According to WC, orthorhombic Cd1 Mg2 Se2 Te1 (Cmc2_1, No. 36) has a mean electron mass of 0.15 m_e.
According to rVV10, triclinic C22H12N2O2S (P-1, No. 2) (remark: doubtful) has a mean electron mass of 4.92 m_e.
At the r²SCAN level, Ca3AlO4F (I4/mcm) shows a mean electron mass of 0.48 m_e.
According to HSE, an isolated sheet of lanthanum iodide (LaI3) has a mean electron mass of 1.00 m_e.
According to HISS, rhombohedral Bi2Te3 (R-3m) (+2.4% uniaxial strain along [0001]) has a mean electron mass of 0.13 m_e. As measured, unstrained Bi2Te3 (tetradymite, R-3m) has an electron mass of 0.58 m_e (density-of-states).
At the optB88-vdW level, orthorhombic Mo2 Re1 S8 V1 (Imm2, No. 44) ((010)-plane biaxial strain: -1.2%) (remark: doubtful) shows a mean electron mass of 0.68 m_e.
At the GGA-PBEsol level, rhombohedral zinc metasilicate (ZnSiO3) (R32, No. 155) ((0001)-plane biaxial strain: -1.5%) shows a mean electron mass of 0.33 m_e.
According to DFT-LDA, orthorhombic strontium trisulfide (SrS3) (Aea2, No. 41) ((001)-plane biaxial strain: -1.2%) has a mean electron mass of 0.61 m_e.
According to r²SCAN, Sr2CrTaO6 (P4/mcc) (remark: not the ground state) has a mean electron mass of 0.63 m_e.
According to r²SCAN, monoclinic Fe2 K6 O5 (Cm, No. 8) ([001] axis strained uniaxially by +0.8%) has a mean electron mass of 0.93 m_e.
According to r2SCAN+rVV10, triclinic C3H3N7S3 (P-1, No. 2) (external pressure of 3 GPa) (remark: doubtful) has a mean electron mass of 0.87 m_e.
According to AM05, Cd3MnTe4 (R3m) has a mean electron mass of 0.07 m_e.